At the HSE06 level, PbTiH4 (space group R-3m, rhombohedral) (remark: without LO-TO splitting) shows a top zone-centre optical mode of 1517 cm^-1. At the r2SCAN level, BeHgZn3Se5 (space group C2, monoclinic) (Imm2-ordered, unlike-pair fraction 40%) shows a cell volume per atom of 22.8 A^3/atom. At the LDA level, InBi (space group P4/nmm, tetragonal) (remark: doubtful) shows a DOS within ~0.2 eV of E_F of 0.273 states/eV per atom and a Fermi velocity averaged over the Fermi surface of 5.940 10⁵ m/s. At the HSE06 level, MgPd5Al4 (space group P4/mmm) (-1% biaxial strain in the (100) plane) shows a DOS within ~0.2 eV of E_F of 0.266 states/eV per atom. At the LDA level, Sc3RhGaAl2SnGe (space group Ima2, orthorhombic) (remark: doubtful: it includes the strain energy of another functional's geometry) shows an E_form of -0.80 eV per atom. At the rev-vdW-DF2 level, C4H12Br6O4Ta2 (space group P-1, triclinic) shows a calculated band gap of 2.48 eV. At the PBEsol level, YLuO3 (space group R-3c, rhombohedral) (remark: without LO-TO splitting) shows a top zone-centre optical mode of 653 cm^-1. According to MS0, Nb4Ga2BC (space group P-3m1, trigonal) has a calculated band gap of 0.00 eV. At the LDA (VWN) level, CoCu2Al3 (space group P-3m1) shows a calculated band gap of 0.00 eV. According to r²SCAN+D3(BJ), VMoSe3Te (space group Cm, monoclinic) has a ρ_calc of 6.677 g cm⁻³, a mean NN distance of 2.520 Å, a unit-cell parameter a of 13.62 Å, a lattice parameter b of 3.336 Å, a lattice parameter c of 6.123 Å and a β angle of the conventional unit cell of 113.9 deg. At the mBEEF level, LaY2RhPd2Al3 (space group Amm2, orthorhombic) (using the LaY2RhPd2Sn3 cell parameters) shows a DOS within ~0.2 eV of E_F of 0.714 states/eV per atom. According to PET-OMat-S (machine-learned potential), Pt3Pd5 (space group I-4m2, tetragonal) has an E_form of -0.04 eV per atom. At the HISS level, Sc2Cu9Ga (space group P4/mmm, tetragonal) shows a DOS within ~0.4 eV of E_F of 0.344 states/eV per atom. At the HSE06 level, SrCuCrS3 (space group Cmcm, orthorhombic) (UUD spin structure) shows a largest on-site spin moment of 3.032 μ_B. According to GW (G0W0@r²SCAN), Sc2In2N3F3 (space group C2, monoclinic) has a calculated min. direct gap of 3.209 eV and a median optical transition energy of 7.010 eV. At the HSE06 level, NaCl-type InSe shows a DOS within ~0.2 eV of E_F of 0.459 states/eV per atom and a Fermi velocity averaged over the Fermi surface of 8.800 10⁵ m/s. At the r2SCAN level, PdIn2 (space group Fm-3m, cubic) shows a DOS within ~0.2 eV of E_F of 0.359 states/eV per atom, a Fermi velocity averaged over the Fermi surface of 12.27 10⁵ m/s, a VRH shear modulus G of 27.45 GPa, a Young's modulus E in the Hill approximation of 74.70 GPa, a second-order elastic constant C11 of 123.3 GPa and a second-order elastic constant C12 of 72.48 GPa. According to evGW0@PBEsol, Li4AlGa3O8 (space group P1, triclinic) has a calculated band gap of 6.36 eV. According to r2SCAN, CsNiO2 (space group Cmcm, orthorhombic) (antiferromagnetic order between adjacent (001) planes) has a magnetization M of 0.00 μ_B/atom. According to PET-OMAD-S+D3(BJ) (machine-learned potential), Pb2Zn3Te5 (space group R3m) (at 3 GPa) has a cell volume per atom of 30.2 A^3/atom. At the PBEsol+DMFT level, FeGaAl (space group Pmmm) shows a largest paramagnetic-state d-shell local moment at long times of 0.386 μ_B, a maximum short-time (τ = 0) d-shell moment of 1.711 μ_B and an effective mass enhancement of 1.469. At the r²SCANh level, Mg5ZnSTe5 (space group P3m1, trigonal) shows a calculated min. direct gap of 2.586 eV. At the r²SCAN+SOC level, BaSrZn2 (space group R3m, rhombohedral) shows a cell volume per atom of 37.1 A^3/atom. At the HSE12s level, Mg4SSe2Te (space group C222, orthorhombic) (uniaxial strain ε = -0.8% along [001]) shows a calculated min. direct gap of 3.272 eV.